Computed values

We ran r²SCAN+rVV10 on the reaction O-H* + RuCp2 → O-Ru(C5H5)* + CpH (RuCp2 = bis(cyclopentadienyl)ruthenium) at a full inhibitor layer of (dimethylamino)trimethylsilane (bound by SiMe3(NMe2) + H* → SiC3H9* + C2H7N; 2.8 per nm²), less one molecule per cell, on amorphous SiO2 with 4.1 OH per nm² (1.45 nm² cell) (remark: one patch of a glass that a learned potential made; the slab has a lower form) and found that its H–C distance of the forming or breaking bond in the activated complex is 1.36 Å, its Ru–O distance of the forming or breaking bond in the activated complex is 2.22 Å, its O–H distance of the forming or breaking bond in the activated complex is 1.25 Å, its shortest of the 5 reacting Ru–C distances at the transition state is 2.22 Å and its largest of 5 reacting Ru–C interatomic distances at the saddle point is 2.99 Å.